Computed values

r2SCAN predicts that Ni₂IrInB (space group P4/mmm, no. 123) has a mean Bader basin volume (Ni) of 11.6 Å³, a mean Bader basin volume (Ir) of 18.3 Å³, a mean Bader basin volume (In) of 15.0 Å³ and a mean Bader basin volume (B) of 6.7 Å³.
r2SCAN predicts that FrRb3Au4 (space group R-3m) has a mean Bader basin volume (Fr) of 38.3 Å³, a mean Bader basin volume (Rb) of 27.5 Å³ and a mean Bader basin volume (Au) of 42.0 Å³.
r²SCAN+U predicts that SrPuCl4 (space group C2/c) has a mean Bader basin volume (Sr) of 18.8 Å³, a mean Bader basin volume (Pu) of 21.6 Å³ and a mean Bader basin volume (Cl) of 30.1 Å³.
r2SCAN predicts that LaTl₂Sn (space group P4/mmm, no. 123) has a mean Bader basin volume (La) of 23.9 Å³, a mean Bader basin volume (Tl) of 29.3 Å³ and a mean Bader basin volume (Sn) of 31.6 Å³.
r2SCAN gives Pd₄Zn₃Al₂ (space group C2/m, no. 12) a mean Bader basin volume (Pd) of 19.1 Å³, a mean Bader basin volume (Zn) of 12.2 Å³ and a mean Bader basin volume (Al) of 7.0 Å³.
r²SCAN+rVV10 predicts that CrSnS₃ (space group P2₁/m, no. 11) has a mean Bader basin volume (Cr) of 10.0 Å³, a mean Bader basin volume (Sn) of 17.4 Å³ and a mean Bader basin volume (S) of 24.8 Å³.
r2SCAN predicts that Ni₂Pt₉Zn (space group P4/mmm, no. 123) has a mean Bader basin volume (Ni) of 9.9 Å³, a mean Bader basin volume (Pt) of 16.0 Å³ and a mean Bader basin volume (Zn) of 9.6 Å³.
r2SCAN gives Ce₆Mg₂₃C (space group Fm3̄m, no. 225) a mean Bader basin volume (Ce) of 28.0 Å³, a mean Bader basin volume (Mg) of 24.5 Å³ and a mean Bader basin volume (C) of 18.8 Å³.
r2SCAN gives Ba₂Pd₄GaAs₃ (space group P4̄m2, no. 115) a mean Bader basin volume (Ba) of 24.4 Å³, a mean Bader basin volume (Pd) of 20.3 Å³, a mean Bader basin volume (Ga) of 16.8 Å³ and a mean Bader basin volume (As) of 21.3 Å³.
r2SCAN gives NiPdZnGa (space group P4mm, no. 99) a mean Bader basin volume (Ni) of 12.3 Å³, a mean Bader basin volume (Pd) of 16.4 Å³, a mean Bader basin volume (Zn) of 11.5 Å³ and a mean Bader basin volume (Ga) of 11.6 Å³.
r2SCAN predicts that BaNiCuSb₂ (space group I4̄m2, no. 119) has a mean Bader basin volume (Ba) of 26.3 Å³, a mean Bader basin volume (Ni) of 16.5 Å³, a mean Bader basin volume (Cu) of 15.8 Å³ and a mean Bader basin volume (Sb) of 29.0 Å³.
r2SCAN gives YRhSb (space group Pnma, no. 62) a mean Bader basin volume (Y) of 15.6 Å³, a mean Bader basin volume (Rh) of 23.0 Å³ and a mean Bader basin volume (Sb) of 25.0 Å³.
r2SCAN predicts that AcNiPuS₄ (space group P1̄, no. 2) has a mean Bader basin volume (Ni) of 11.7 Å³, a mean Bader basin volume (Ac) of 23.8 Å³, a mean Bader basin volume (Pu) of 19.6 Å³ and a mean Bader basin volume (S) of 25.3 Å³.
r2SCAN gives Cs₄PdGe₂O₇ (space group P1̄, no. 2) a mean Bader basin volume (Cs) of 36.3 Å³, a mean Bader basin volume (Pd) of 22.1 Å³, a mean Bader basin volume (Ge) of 8.3 Å³ and a mean Bader basin volume (O) of 17.5 Å³.
r²SCAN+rVV10 gives CrTeSe (space group C2/m, no. 12) a mean Bader basin volume (Cr) of 11.0 Å³, a mean Bader basin volume (Te) of 32.5 Å³ and a mean Bader basin volume (Se) of 28.4 Å³.
r2SCAN predicts that BaZr₄(AsO₄)₆ (space group R3̄, no. 148) has a mean Bader basin volume (Ba) of 26.7 Å³, a mean Bader basin volume (Zr) of 10.1 Å³, a mean Bader basin volume (As) of 7.7 Å³ and a mean Bader basin volume (O) of 17.4 Å³.